KHgBiF<sub>6</sub> (P-6)
functional: evGW@r2SCAN
computed band gap E<sub>g</sub>: 6.67 eV

Nb<sub>2</sub>Co<sub>3</sub>Rh<sub>3</sub> (Fmmm)
functional: HSEsol
computed band gap E<sub>g</sub>: 0.00 eV